Calculated properties

When ordered Sc0.25Ga0.5Al0.25N [Pm, No. 6] (uniaxial strain ε = +2% along [010]) is calculated with revPBE, the electron effective mass is 0.26 m_e.
We ran DFT (LDA) on a 2D slab of In4N3Cl3 and found that its electron effective mass is 0.17 m_e.
We ran BLYP on HfSnO4 [I41md, No. 109] (P = 15 GPa) and found that its electron effective mass is 0.35 m_e.
When TiSiC2 [P63mc] (+3.38% shear strain between [1-100] and [0001]) is calculated with DFT (PBE), the electron effective mass is 0.38 m_e.
When Zn6GaAl3O12 [Cm] (+1% biaxial strain in the (001) plane) is calculated with DFT (PBEsol), the electron effective mass is 0.25 m_e.
We ran DFT (PBEsol) on Al2TaNbS8 [C2] (-1.5% biaxial strain in the (001) plane) and found that its electron effective mass is 0.76 m_e.
When orthorhombic tridymite (SiO2) [C2221, No. 20] is calculated with DFT (PBEsol), the electron effective mass is 0.55 m_e. In the lab, SiO2 (amorphous) shows an electron mass of 0.5 m_e (film, tunnelling effective mass, thermally grown thin oxide, Fowler-Nordheim tunnelling).
We ran PBE+D3(BJ) on SnCdO2 [P4mm, No. 99] (P = 1.5 GPa) and found that its electron effective mass is 0.36 m_e.
When ordered Sc0.125Ga0.375Al0.5N [Pm, No. 6] is calculated with DFT (PBEsol), the electron effective mass is 0.27 m_e.
We ran optB88-vdW on a 2D slab of ordered Hf0.5Zr0.5S2 (in-plane uniaxial ε = +2%, ⊥ shortest lattice translation) (remark: doubtful) and found that its electron effective mass is 0.44 m_e.
When YAgSTe [Pmm2, No. 25] is calculated with DFT (r2SCAN) (remark: doubtful), the electron effective mass is 0.49 m_e.
We ran DFT (PBEsol) on KTaO3 [Pm-3m, No. 221] (+0.8% (111) biaxial strain) (remark: doubtful: the result may have an error that comes from the set-up or the analysis) and found that its electron effective mass is 0.40 m_e. In the lab, unstrained KTaO3 (perovskite, Pm-3m) shows an electron mass of 0.8 m_e (density-of-states, Seebeck coefficient).